DFT results

compound & symmetry & system & functional & result \\
\hline
tetragonal RuPtNi3Al5 & P4mm, no. 99 & - & PET-OMat-S (machine-learned potential) & lowest optical-branch frequency at the BZ center (negative for an imaginary mode) 71.26 cm⁻¹ \\
monoclinic RbTlIn2I4 & P2/m, no. 10 & neutral vacancy on the I sublattice (V_I) (next to 3 In, 1 Rb and 2 Tl), 32-atom cell & DFT (LDA) & theoretical maximum bandgap in the neighbourhood of the Fermi energy 1.440 eV; theoretical ε(lowest unoccupied) − ε(highest occupied) 0.118 eV \\
LaZnAsN & P63mc & (11-20) surface, 4.0 Å film & DFT-r2SCAN & vacuum work function 4.07 eV \\
monoclinic Y3Sc3In2N8 & Pm, no. 6 & neutral Sc interstitial (Sc_i), 32-atom cell, from the pure elements & DFT-PBEsol & defect formation enthalpy ΔHf 4.41 eV \\